DFT results

Formula, Symmetry, System, Method, Remark, Result
low-density amorphous structure of InGaZnO4 at 4.75 grams per cubic centimetre, -, "H atom (neighbours Zn at 1.55 Å (which has 3 O); nearest O at 2.53 and 2.91 Å) at an O vacancy holding one H (charge -1; as H on metal; the missing O was bonded to 2 In and 1 Zn; nearest metals In at 2.1 Å, In at 2.1 Å, Zn at 2.2 Å, Zn at 2.7 Å and Zn at 3.6 Å)", HSE06 on r2SCAN geometries, "such values missed their lab check, which had only other elements; a learned potential made the glass; metals trap two of the electrons, and in HSE06 such forms are almost never as stable as charge +1", quadrupole coupling C_Q of ²H 0.069 MHz; field-gradient asymmetry η 0.06
the reaction SiH2OC(CF3)(CHC(CF3)(O))* → hfac* + SiH2* on Ir(211), -, hfac: hexafluoroacetylacetonate, r2SCAN+rVV10//rev-vdW-DF2, the same calculation in rev-vdW-DF2 missed its lab check; a pose with a barely broken bond is lower, activation barrier from the adsorbed reactant 1.21 eV
indium phosphide (InP), -, "C_In center, defects of charge +1 at 1×10²⁰ cm⁻³, 300 K, single-mode relaxation time approximation, no scattering by free electrons or holes", HSE06 (partly with r2SCAN force constants) + T-matrix and Boltzmann transport, the same calculation in r2SCAN missed its lab check on dopants that give free carriers; the defect's scattering is probably a little low, phonon frequency (below which 50% of the heat is carried) 1.2 THz; phonon mean free path (below which 50% of the heat is carried) 600 nm
gas-phase dissociative electron attachment e⁻ + MoEtCl4 → MoEtCl3⁻ + Cl, -, -, ωB97M-V//ωB97X-D3(BJ), not checked against measurements, thermochemical threshold energy at 0 K -0.35 eV
a-In-Zn-O (cation ratio In:Zn = 5:1), -, "In atom (neighbours O at 2.15, 2.16, 2.18, 2.20, 2.22 and 2.27 Å; nearest metal In at 3.04 Å; 5.94 Å from the defect) at an O vacancy holding one H (charge 0; as H on metal; the missing O was bonded to 3 In and 1 Zn; nearest metals Zn at 2.1 Å, In at 2.1 Å, In at 2.2 Å, In at 2.4 Å and In at 3.4 Å)", r2SCAN, a learned potential made the glass; it may ionize in a larger cell; this form is never the stable one in HSE06, net s spin on the atom (in its PAW sphere) 0.002 electrons; net p spin on the atom (in its PAW sphere) 0.000 electrons; net d spin on the atom (in its PAW sphere) 0.000 electrons
"In-Ga-Zn oxide (amorphous, 3:1:1 metal atomic ratio)", -, "O atom (bonded to 3 In and 1 Ga; 2.93 Å from the defect) at an O vacancy holding one H (charge +1; as H on metal; the missing O was bonded to 3 In and 1 Ga; nearest metals Ga at 2.0 Å, In at 2.3 Å, In at 2.4 Å, In at 2.5 Å and In at 2.9 Å)", r2SCAN, such values missed their lab check; a learned potential made the glass, quadrupole coupling C_Q of ¹⁷O 2.50 MHz; field-gradient asymmetry η 0.69
bare (111)-oriented copper surface, -, "I atom (bonded to Hf, and to Cu of the surface; one of 2 alike) of intact adsorbed HfI4, surface coverage 1.14 nm⁻²", PBEsol ΔSCF on r2SCAN+rVV10 geometries, not checked against measurements, "core-level I 3d5/2 binding-energy shift (relative to I bonded to Hf in gaseous HfI4, after adding the adsorbate-free surface's work function) -1.71 eV"
aminated monoclinic-phase HfO2(001) whose surface holds 3.8 bridging NH2 and 3.8 bridging OH per nm², -, "etch step *Hf + *OH + HF(g) + HF(g) → *Hf-F + HF(g) + H2O(g) (HF turning OH into H2O, with a second HF as the proton's relay), periodic surface cell, 1.06 nm² in area", RPBE//r2SCAN+rVV10, "not checked against measurements; no saddle was found; other bonds change too; the surface is metastable, as it has a lower form", "overall barrier (largest rise from any state to a later one, desorption included) 0.66 eV"
sinoite (disilicon dinitride oxide), -, "N_O-F_O pair, charge 0, Cs symmetry, local vibrational mode: the highest of 2, an asymmetric Si-N-Si stretch", r2SCAN, "its lab check passed, but had no case like this", isotope shift of the harmonic wavenumber (¹⁵N in place of ¹⁴N at the defect's N) -33.5 cm-1
pristine (111) face of Cu2O, -, "ordered monolayer of the alcohol C10H5F17O (R-OH → RO* + H*, R = 1H,1H,2H,2H-perfluorodecyl, H* on a surface anion)", r2SCAN+rVV10 on rev-vdW-DF2 geometries, "this kind of calculation missed its lab check; a non-stoichiometric surface may be more stable; at one density or more, protons moved, so the layer isn't quite the equation's product; at one density or more, includes a rearrangement of the surface; at one density or more, the reference surface relaxed to a lower form", "packing density with the lowest energy per molecule (out of 1.61, 2.15 and 3.23) 3.23 molecules/nm²"
amorphous SiO2 with 4.1 OH/nm², -, "2,2,6,6-tetramethyl-3,5-heptanedione (enol) adsorbed, 1.45 nm² of surface per supercell", transition-state theory on r2SCAN+rVV10, not checked against measurements; one patch of a glass that a learned potential made; the slab has a lower form, Arrhenius activation energy of molecular desorption (250 °C) 1.14 eV; log10 of the prefactor of molecular desorption in s⁻¹ (250 °C) 18.5; log10 of the rate constant of molecular desorption in s⁻¹ (150 °C) 4.9; log10 of the rate constant of molecular desorption in s⁻¹ (250 °C) 7.5; log10 of the rate constant of molecular desorption in s⁻¹ (350 °C) 9.3; log10 of the rate constant of molecular desorption in s⁻¹ (450 °C) 10.5
NO on the bare rhodium (111) surface, -, "coverage 1.01 × 10¹⁴ cm⁻², molecular state", RPBE, -, shortest bond from adsorbate N to surface Rh 2.04 Å
"bare, unpassivated (110) RuAl", -, "C atom (bonded to 2 Ru and 2 Al of the surface) of reacted CF (split into C (on Al and Ru) and F (on Al and Ru)), surface coverage 1.00 nm⁻²", r2SCAN on r2SCAN+rVV10 geometries, other products may be lower, "Bader charge of C (ground state) -0.83 e; Bader charge of C (with the core hole, counting its charge) -1.07 e; adsorbate's gain of Bader electrons with the core hole (which overstates the charge transfer) 1.24"
complex formation step Cu(C3H4N2)(OH) + C3H3N2⁻ ⇄ Cu(C3H3N2)2⁻ + H2O in aqueous medium, -, "ligand, in any protonation state: imidazole", ωB97M-V/SMD//B3LYP-D4 with 12 explicit outer waters plus a DLPNO-CCSD(T) correction found without them, the same calculation in ωB97M-V/SMD missed its lab check; the method's mean absolute error on like measurements is 2.3 log units, log10 of the binding constant at 25 °C 5.2
Ge dangling bond backed by two Si and one Ge near the interface of SiO2 on relaxed Si0.25Ge0.75(001), -, "located in Si0.25Ge0.75, interface 1 at a distance of 1.4 Å", HISS, one site in one model; the same calculation in HSE06 failed its lab check on Si and SiC, effective correlation energy U (charge 0) 0.73 eV
gaseous Ru(O2CH)2, -, name: bis(formato)ruthenium, ωB97M-V//ωB97X-D3(BJ), not checked against measurements; a ground state's spin is unsure, adiabatic electron affinity 1.43 eV; anion vertical detachment energy 1.50 eV
"In-Ga-Zn oxide (amorphous, 1:4:1 metal atomic ratio)", -, "O atom (neighbours Ga at 1.92 Å (which has 4 O), In at 2.15 Å (5 O), Ga at 2.18 Å (5 O), In at 2.19 Å (5 O); 2.5 Å from the defect) at an O vacancy (charge +2; the missing O was bonded to 1 In and 2 Ga; nearest metals In at 2.2 Å, Ga at 2.7 Å, Ga at 2.8 Å, In at 3.3 Å and Ga at 3.5 Å)", r2SCAN ΔSCF, "not checked against measurements; a learned potential made the glass; without the cell's charged background, about 0.2 eV higher per unit of positive charge", core-level O 1s binding-energy shift (relative to its element's mean in the defect-free film) 0.11 eV
scission of surface-bound CH2C(C)C(C)CO into surface-bound CH2C(C)CC and CO on Ru(0001), -, -, harmonic transition-state theory on r2SCAN+rVV10//rev-vdW-DF2, the same calculation in rev-vdW-DF2 missed its lab check on barriers, "log10 of the forward rate constant in s⁻¹ (200 °C) 6.3; log10 of the forward rate constant in s⁻¹ (300 °C) 7.5; log10 of the forward rate constant in s⁻¹ (400 °C) 8.4; log10 of the backward rate constant in s⁻¹ (300 °C, per site at unit coverages) 0.5"
gas-phase dissociative ionization e⁻ + RhCp(NCMe) → Rh(NCMe)⁺ (rearranged) + Cp + 2 e⁻, -, NCMe: acetonitrile, B2GP-PLYP-D3(BJ)//ωB97X-D3(BJ), not checked against measurements, thermochemical threshold energy at 0 K 9.40 eV
"thermal ALD of Mo on Mo(321) from Mo(CH2CHCH2)Cp(CO)2, then NH3", -, "doses: 10 Pa for 2 s then 100 Pa for 10 s, with 5 s purges", a mean-field microkinetic model on RPBE//rev-vdW-DF2 (worse than guessing on published processes), "this model missed its lab check; every site acts as a step edge in the model; the precursor already loosens a ligand as it lands; the model has no sink for the precursor's carbon, so any that stays limits growth; saturation is unsure, as dense layers rebuild the surface; no growth of Mo, with solid C favoured; that may be false, as this functional puts deposition too far uphill", net Mo growth per cycle (200 °C) 0.00 atoms/nm²; net Mo growth per cycle (300 °C) 0.00 atoms/nm²; net Mo growth per cycle (400 °C) 0.00 atoms/nm²
"oxygen vacancy in amorphous mixed In–Ga oxide, metal ratio In:Ga = 2:1", -, "30 sampled electron trap sites, EF at the CBM", HSE06, a learned potential made the glass; not checked against measurements, share of sites whose stable charge is +2 90 %; share of sites whose stable charge is 0 7 %; share of sites whose stable charge is +1 3 %
amorphous Ga-Zn oxide (Ga:Zn = 5:1), -, "Ga atom (bonded to 4 O at 1.82 to 1.97 Å), defect-free, quenched sample 1", LAK on r2SCAN geometries, such values missed their lab check; a learned potential made the glass, quadrupole coupling C_Q of ⁷¹Ga 21.4 MHz
TaSi2, P6222, "dissolved Ti, rich limits set by the pure elements or spontaneous vacancies, ignoring other compounds", RPBE on r2SCAN geometries, not checked against measurements, "equilibrium activation energy of diffusion as an interstitial, from its most stable site (Ta-rich) 5.32 eV; equilibrium activation energy of diffusion as an interstitial, from its most stable site (Si-rich) 6.66 eV"
a-HfO2-coated a-InGaZn4O7, -, "O vacancy with added NH (charge +4; 0.4 Å into the amorphous InGaZn4O7 from the interface; nearest its centre are N at 1.2 Å, H at 1.2 Å and O at 1.5 Å) in a stack", PBEsol on HSE06 geometries, atoms' shifts narrowly missed their lab check; one small model of the interface; includes a wider rearrangement of the stack; atoms move off their sites; the passivant doesn't stay bonded at the defect, "initial-state Zn 2p binding-energy shift caused by the defect (one atom 2.8 Å from the defect's centre) 0.73 eV; initial-state O 1s binding-energy shift caused by the defect (one atom 3.0 Å from the defect's centre) 0.25 eV; initial-state Zn 2p binding-energy shift caused by the defect (one atom 3.2 Å from the defect's centre, the lower in value of 2 sorts there) 0.03 eV; initial-state Zn 2p binding-energy shift caused by the defect (one atom 3.2 Å from the defect's centre, the higher in value of 2 sorts there) 0.23 eV; initial-state O 1s binding-energy shift caused by the defect (one atom 3.2 Å from the defect's centre) 0.07 eV; initial-state O 1s binding-energy shift caused by the defect (one atom 3.4 Å from the defect's centre) 0.87 eV"
the aqueous cleavage of the Ge-H bond of Ge(OH)3-H by F⁻, -, "3 further explicit waters, etchant at 1 mol/L, an alternative to the lowest path found, associative path", ωB97M-V/C-PCM//B3LYP-D4, this method missed its lab check; ωB97M-V's barriers for Ge and SiGe are far above those from measured etch rates, Gibbs energy barrier at 25 °C (largest rise from the reactants or any minimum reached first) 141.9 kJ/mol
magnesium oxide (MgO), -, "Y_Mg center, charge +1, atom: Mg with 6 O at 2.05 to 2.16 Å, 3.1 Å from the defect", PBEsol ΔSCF on r2SCAN geometries, "such values missed their lab check, which had only other elements; the frozen core may make Mg's shifts 10 to 20% too large", core-level Mg 2p binding-energy shift (relative to the perfect crystal) 0.48 eV
the gas-phase dissociation Ru(allyl)Br(CO)⁻ → Ru(allyl)(CO) + Br⁻, -, -, ωB97M-V//ωB97X-D3(BJ), not checked against measurements, dissociation energy at 0 K 1.89 eV
"tetragonal HfO2:In,Nb (P42/nmc, 12.5% In and 12.5% Nb relative to all cations)", -, "no applied stress, one SQS realization with cell contents Hf24In4Nb4O64", r2SCAN, "not checked against measurements; the tetragonal cell is distorted, and is tetragonal only on average", mean optical permittivity 4.82
gallium antimonide (GaSb), -, "P_Ga center, neutral, defect concentration 1 × 10²⁰ cm⁻³", HSE06 (partly with r2SCAN force constants) + T-matrix and Boltzmann transport, "the same calculation in r2SCAN missed its lab check; rough, as its electronic state depends on the k-points; the force constants are rough", mean phonon-defect scattering rate (0.5 THz) 1.3 ns⁻¹; mean phonon-defect scattering rate (1 THz) 73 ns⁻¹; mean phonon-defect scattering rate (1.5 THz) 120 ns⁻¹; mean phonon-defect scattering rate (2 THz) 51 ns⁻¹; mean phonon-defect scattering rate (3 THz) 11 ns⁻¹
gaseous AlH2(OH), -, name: dihydrido(hydroxo)aluminium, ωB97M-V//ωB97X-D3(BJ), not checked against measurements, vertical ionization energy 11.12 eV; adiabatic ionization energy 10.41 eV
tantalum (Ta), "Im-3m, No. 229", off-center S on the Ta site, LAK + defect scattering theory, -, residual resistivity in the dilute limit 7.95 μΩ cm per at.%
the gas-phase reaction AlMe2(OiPr) + HF → AlMe2F + iPrOH, -, -, transition-state theory on ωB97M(2)//PBE0-D3(BJ), not checked against measurements; the reactants first form a complex; the barrier from the reactants' complex may be much higher, log10 of the rate per molecule in s⁻¹ under 100 Pa of the co-reactant (200 °C) 6.7; log10 of the rate per molecule in s⁻¹ under 100 Pa of the co-reactant (300 °C) 6.0; log10 of the rate per molecule in s⁻¹ under 100 Pa of the co-reactant (400 °C) 5.5